DFT results

crystal	theory	remark	result
a single Ag adatom at a close-packed step of Rh(100)	transition-state theory on RPBE with PBEsol's prefactor	the same calculation in r2SCAN+rVV10 missed its lab check on barriers	terrace hopping rate per path at 25 °C 1.7e+06 s⁻¹; terrace hopping rate per path at 100 °C 2.9e+07 s⁻¹; terrace hopping rate per path at 250 °C 7.6e+08 s⁻¹; terrace hopping rate per path at 400 °C 4.6e+09 s⁻¹
a single Cr adatom at an A step (with a square microfacet) of Cu(111)	transition-state theory on r2SCAN+rVV10	this method missed its lab check on barriers; only a scale, as the barrier is under 3 kT	terrace hopping rate per path at 25 °C 2.7e+11 s⁻¹; terrace hopping rate per path at 100 °C 3.7e+11 s⁻¹; terrace hopping rate per path at 250 °C 5.2e+11 s⁻¹; terrace hopping rate per path at 400 °C 6.3e+11 s⁻¹
single Ni adatom at an A step (with a square microfacet) of Au(111)	transition-state theory on RPBE with r2SCAN+rVV10's prefactor	the same calculation in r2SCAN+rVV10 missed its lab check on barriers	terrace hopping rate per path at 25 °C 3.1e+09 s⁻¹; terrace hopping rate per path at 100 °C 1.1e+10 s⁻¹; terrace hopping rate per path at 250 °C 4.7e+10 s⁻¹
single palladium adatom at the B-type step edge, with its triangular microfacet, on platinum (111)	transition-state theory on RPBE with PBEsol's prefactor	the same calculation in r2SCAN+rVV10 missed its lab check on barriers; the program warned about an electronic state	terrace hopping rate per path at 25 °C 2.1e+09 s⁻¹; terrace hopping rate per path at 100 °C 8.5e+09 s⁻¹; terrace hopping rate per path at 250 °C 4.1e+10 s⁻¹; terrace hopping rate per path at 400 °C 9.8e+10 s⁻¹
single gold adatom at the B-type step edge, with its triangular microfacet, on zirconium (0001)	transition-state theory on r2SCAN+rVV10 with PBEsol's prefactor	this method missed its lab check on barriers; the slab's magnetism may be an artefact; only a scale, as the barrier is under 3 kT	terrace hopping rate per path at 400 °C 1.1e+11 s⁻¹